Computed values

* CoSi2 [Fm-3m], stoichiometric crystal: r2SCAN + transition-state theory with r2SCAN vibrations (remark: this method missed its lab check on diffusion in compounds; the vibrations may not be converged with the k-points; a lower path may exist) base-10 logarithm of the net-transport diffusion coefficient of silicon, as distinct from its tracer value, in cm²/s at 100 °C -54.4, base-10 logarithm of the net-transport diffusion coefficient of silicon, as distinct from its tracer value, in cm²/s at 300 °C -36.5, base-10 logarithm of the net-transport diffusion coefficient of silicon, as distinct from its tracer value, in cm²/s at 400 °C -31.5, pre-exponential term D_0 of Si diffusion (net transport, not tracer) 0.001 cm²/s